Simulation summary

a shorted capacitor of polar (Pca21) HfO2 (111) between Ru(0001) electrodes, 6 cation planes thick, hcp Ru strained to fit the film, abrupt single-domain model, polarization counted from cubic fluorite, with 1/2 O added for each outermost cation at its top interface, polarized away from the top interface | PBEsol on r2SCAN+rVV10 geometries (remark: not checked against measurements; includes any change in the interface's reconstruction) | relative formation energy ΔEf (stoichiometric interface as zero, O2 reservoir at 0 K, uncorrected) -2.39 eV per O added
short-circuited TaN(111)/Pca2_1-Hf0.5Zr0.5O2(001)/TaN(111) heterostructure with each electrode terminated by its Ta plane, 8-cation-layer single-domain film, chemically ordered alloy, rock-salt TaN electrodes strained to match it, abrupt interfaces, polarization relative to cubic fluorite, O-enriched top interface (1/2 atom added per outermost cation), polarized toward the bottom electrode | spin-polarized r2SCAN+rVV10 on geometries relaxed without spin (remark: not checked against measurements; an electrode reconstructed; an electrode reconstructed in the reference capacitor; includes any change in the interface's reconstruction) | relative formation energy ΔEf (stoichiometric interface as zero, O2 reservoir at 0 K, uncorrected) -5.46 eV per O added